formula	case	theory	remark	core-level Al 2p3/2 binding-energy shift (relative to the substrate's own line) [eV]	initial-state part of the Al 2p3/2 shift (relative to the substrate's own line) [eV]	final-state (screening) part of the Al 2p3/2 shift (relative to the substrate's own line) [eV]
pristine α-Al$_{2}$O$_{3}$(0001)	surface Al atom (bonded to 3 O, and to Ru of the adsorbate; 0.5 Å above the adsorbate-free surface's top heavy atom) beside intact adsorbed Ru(EtCp)2, surface coverage 0.73 nm⁻²	r²SCAN ΔSCF on r²SCAN+rVV10 geometries	its lab check passed, but had no case like this	-0.41	-0.21	-0.20